Simulation summary

| Compound | Symmetry | Case | Functional | Remark | Result |
|---|---|---|---|---|---|
| hydroxylated beta-Ga₂O₃ (010) surface with 5.8 terminal and 5.8 bridging OH groups per square nanometre | - | reaction O-H* + Sn(tBu)(NMe2)3 → O-Sn(tBu)(NMe2)2* + HNMe2 (first ligand exchange), 1.37 nm² cell | r2SCAN+rVV10 | not checked against measurements; other bonds change too | reaction energy with both reactants and products at infinite separation -1.40 eV; energy of reaction from isolated reactants to adsorbed products, before any product desorbs -1.49 eV |
| AlN, layered hexagonal, buckling suppressed by constraint, Sc dopant on 25% of cation sites | - | clamped to the wurtzite phase's (0001) plane at -3% biaxial strain, one quasi-random Al36Sc12N48 cell | HSE06 on r2SCAN+rVV10 geometries | this method missed its lab check | calculated bandgap energy (counting any defect levels) 3.0 eV |
| isolated neutral Ne–Mg atom pair | - | lowest electronic state found, relative to the separate atoms | scalar-relativistic PBE0 | not checked against measurements | interatomic potential energy U(r) at r = 2.4 Å 0.309 eV; interatomic potential energy U(r) at r = 2.6 Å 0.191 eV; interatomic potential energy U(r) at r = 2.8 Å 0.113 eV; interatomic potential energy U(r) at r = 3 Å 0.064 eV; interatomic potential energy U(r) at r = 3.25 Å 0.027 eV |
| OSG network (SiCOH) of composition Si₂₇C₁₈O₄₅H₅₄ with 1.5 silicon atoms per CH3 group | - | reaction Si-CH3 + NH3 → Si-NH2 + CH4 of one molecule with one Si-CH3 bond, at one 1.83 Å bond picked for a low transition state, with the attacked Si bonded to 3 O and 1 C, and the leaving C to 3 H and 1 Si at angles of 110°, 110° and 112° to the bond, with the molecule beside it, before it reacts | r2SCAN+rVV10 | the glass is a bond-switching model | interatomic distance from the attacked Si center to the leaving-group C 1.88 angstrom; r(Si_attacked–N_molecule) 2.16 angstrom; interatomic distance between the reacting molecule's N and the migrating H 1.02 angstrom; distance between the leaving C and the transferred H 2.68 angstrom |
| amorphous In-Ga-Zn-O (In:Ga:Zn = 1:1:4) | - | Zn atom (bonded to 4 O; 3.92 Å from the defect) at an O vacancy holding two H (charge +2; as one H on metal and a hydroxyl; the missing O was bonded to 4 Zn; nearest metals Zn at 2.0 Å, Zn at 2.3 Å, Zn at 2.3 Å, Zn at 2.3 Å and Zn at 3.5 Å) | r²SCAN | such values missed their lab check; a learned potential made the glass | C_Q(⁶⁷Zn) -16.3 MHz; quadrupolar asymmetry parameter ηQ 0.47 |
| Co | Fm-3m | unsupported (111) film with a thickness of 1.4 nm, made, 7 atomic layers, 300 K, current along [10-1] | RPBE on rescaled PBEsol geometries | not checked against measurements | ballistic electrical conductance per unit width with a rigid -0.2 eV shift of the Fermi level 21.9 G₀/nm; ballistic electrical conductance per unit width with a rigid -0.1 eV shift of the Fermi level 21.2 G₀/nm; ballistic electrical conductance per unit width with a rigid +0.1 eV shift of the Fermi level 23.2 G₀/nm; ballistic electrical conductance per unit width with a rigid +0.2 eV shift of the Fermi level 24.5 G₀/nm |
| the aqueous cleavage of the Si-O bond of Si(OSiH3)2F-OSiH3 (a cluster model of SiO2) by HF with HCl | - | 3 further explicit waters, etchant at 1 mol/L, its parts already together, associative path | ωB97M-V/C-PCM//B3LYP-D4 | this method missed its lab check | free energy of the pre-reaction complex with respect to the isolated reactants at 25 °C 32.4 kJ mol⁻¹; free energy of TS1 (Si–F formation with H transfer) relative to the isolated reactants at 25 °C 74.6 kJ mol⁻¹; free-energy difference at 25 °C (first intermediate, an adduct, minus separated reactants) 60.5 kJ mol⁻¹; relative free energy of the second transition structure (H transfer) at 25 °C, with the sum of the isolated reactants set to zero 59.2 kJ mol⁻¹; ΔG(IM2) relative to isolated reactants (adduct, T = 25 °C) 47.2 kJ mol⁻¹; free energy of the product complex with respect to the isolated reactants at 25 °C 33.9 kJ mol⁻¹ |
| amorphous indium gallium oxide with an atomic In:Ga ratio of 3:1 | - | O atom (neighbours In at 2.11 Å (which has 6 O), In at 2.17 Å (6 O), In at 2.17 Å (6 O)), defect-free, quenched sample 4 | r²SCAN | not checked against measurements; a learned potential made the glass | O 1s BE shift (initial state only) vs. mean O BE of the defect-free film -0.25 eV |
| gas-phase ion-pair formation e⁻ + AcOtBu → CH3C(O)OC(CH3)2⁺ + CH3⁻ + e⁻ | - | parent molecule: tert-butyl acetate | B2GP-PLYP-D3(BJ)//ωB97X-D3(BJ) | not checked against measurements | thermochemical reaction threshold ΔE(0 K) 9.94 eV |
| wurtzite AlN | P63mc | Y on Al's site next to a vacancy of Al, in the lowest form on its migration path | PBEsol | a rival form or path lies close; not checked against measurements | relaxation volume for q = -3, EF at the VBM 15.7 Å³; relaxation volume for q = -3, EF at the CBM -4.1 Å³ |
| loss of one H atom from a ligand of adsorbed Mo(acac)2 yielding Mo(CH₃C(O)CC(CH₃)O)(acac)* and H* on Mo(110) | - | acac: acetylacetonate | optB88-vdW//rev-vdW-DF2 | the same calculation in rev-vdW-DF2 missed its lab check | Ea from the adsorbed reactant 1.22 eV |
| amorphous In-Ga-Zn oxide (In:Ga:Zn = 1:1:2) | - | O atom (bonded to 3 In and 1 Ga; 2.96 Å from the defect) at an O vacancy holding one H (charge +1; as H on metal; the missing O was bonded to 3 In and 1 Zn; nearest metals Zn at 1.9 Å, In at 2.2 Å, In at 2.3 Å, In at 2.7 Å and Zn at 3.6 Å) | HSE06 on r2SCAN geometries | such values missed their lab check; a learned potential made the glass; includes a lasting rearrangement of the glass | electric quadrupole coupling constant C_Q of the O-17 nucleus 2.09 MHz |
| surface reaction CCH₂CHC(ads) + O(ads) → CCHCHC(ads) + OH(ads) on Ir(111) | - | - | harmonic transition-state theory on rev-vdW-DF2 | this method missed its lab check on barriers | log10(kf/s⁻¹) at 200 °C, per site at unit coverages -1.0; log10(kf/s⁻¹) at 300 °C, per site at unit coverages 1.5; log10(kf/s⁻¹) at 400 °C, per site at unit coverages 3.3; log10 of the backward rate constant in site⁻¹ s⁻¹ at 300 °C and unit coverages 2.2 |
| gaseous IrCp(C2H4)2 | - | - | PBE0-D3(BJ) | - | dipole moment μ 1.59 D; E_HOMO -5.93 eV; calculated HOMO–LUMO gap 5.77 eV; zero-point energy (ZPE) 509.7 kJ mol⁻¹; standard absolute molar entropy, 298 K 421 J/(mol K); harmonic wavenumber of the most intense infrared absorption 3116 1/cm |
| 4-layer stack of BN in Ab Ca Ab Ba stacking | - | sites lettered from the bottom, anions in capitals | r2SCAN+rVV10 | not checked against measurements | layer-projected weight of the conduction band minimum (CBM) on layer 1 from the bottom 6 %; layer-projected weight of the conduction band minimum (CBM) on layer 2 from the bottom 22 %; layer-projected weight of the conduction band minimum (CBM) on layer 3 from the bottom 46 %; layer-projected weight of the conduction band minimum (CBM) on layer 4 from the bottom 27 % |
| the gas-phase dissociation Hf(NMe2)3(NEtMe)⁻ → Hf(NMe2)2(NEtMe) + NMe2⁻ | - | - | ωB97M-V//ωB97X-D3(BJ) | not checked against measurements; the ion is at best metastable | energy change on dissociation at 0 K 3.00 eV |
| clean (0001) surface of β-Si₃N₄ | - | Cl atom (bonded to Si of the surface) of reacted HCl (split into Cl (on Si) and H (on N)), coverage 0.67 per nm² | HSE06 ΔSCF on r2SCAN+rVV10 geometries | not checked against measurements; the surface is metastable, as it has a lower form; other products may be lower | chemical shift ΔEb of the chlorine 2p3/2 binding energy relative to chlorine bonded to hydrogen in HCl vapour -2.49 eV |
| the gas-phase reaction SiH3(NiPr2) + H2O → SiH3(OH) + HNiPr2 | - | - | transition-state theory on ωB97M(2)//PBE0-D3(BJ) | not checked against measurements; the barrier from the reactants' complex may be much higher | log10(k′/s⁻¹), with k′ the pseudo-first-order rate constant at 100 Pa co-reactant and 200 °C -6.8; log10(k′/s⁻¹), with k′ the pseudo-first-order rate constant at 100 Pa co-reactant and 300 °C -5.3; log10(k′/s⁻¹), with k′ the pseudo-first-order rate constant at 100 Pa co-reactant and 400 °C -4.3 |
| Ruddlesden-Popper-type Ca₂HfO₄ | - | stress-free, space group Pbca | r2SCAN+rVV10 | not checked against measurements | effective coordination number (ECoN) of Hf 6; largest hafnium shift from the ideal position 0.00 angstrom; largest oxygen shift from the ideal position 0.61 angstrom |
| aqueous deprotonation C₆H₅O₂⁻ → C₆H₄O₂²⁻ + H⁺ | - | ligand, in any protonation state: catecholate | r2SCAN-D4/SMD//B3LYP-D4 with no outer waters and a literature proton hydration energy | the same calculation in ωB97M-V/SMD missed its lab check; the method's mean absolute error on like measurements is 3.4 log units | pKa (25 °C) 22.6 |
| amorphous In-Zn oxide (In:Zn = 1:3) | - | Zn atom (bonded to 5 O at 2.00 to 2.17 Å), defect-free, quenched sample 3 | LAK on r2SCAN geometries | such values missed their lab check; a learned potential made the glass | C_Q(⁶⁷Zn) -4.0 MHz |
| gas-phase dissociative electron attachment e⁻ + Si(iPr)3 → Si(iPr)2⁻ + iPr | - | - | PBE0-D3(BJ)//ωB97X-D3(BJ) | not checked against measurements | thermochemical reaction threshold ΔE(0 K) 1.62 eV |
| m-phase HfO₂ (P21/c), Sn dopant at 3.12% of cation sites, non-charge-compensated O vacancies at 1.56% of O sites | - | stress-free, one quasi-random Hf31SnO63 cell | LDA | not checked against measurements | calculated bandgap energy (counting any defect levels) 2.6 eV |
| CH2C(O)CHC(CH)O adsorbed on Rh(211) | - | - | rev-vdW-DF2 | this method missed its lab check | formation energy referenced to gas-phase CH₄, H₂O and H₂ 4.75 eV |